Task: estimate the r2SCAN molecular dynamics result for the recoil ejection of SiH2 from the surface of Si0.5Ge0.5(100)-(2×1), with one H on each dimer atom, then modified (added HCl: 0.8 per nm²) (kick along the outward normal to the group SiH2 as a whole, which has 2 Si-Si bonds to the surface and whose Si lies 1.84 Å below the highest atom, 1.22 nm² cell at 0 K) (remark: not checked against measurements).
Answer: residual outward E_trans of escaped SiH2 (est., E_recoil = 6.202 eV) 0.13 eV and residual outward E_trans of escaped SiH2 (est., E_recoil = 7.483 eV) 1.72 eV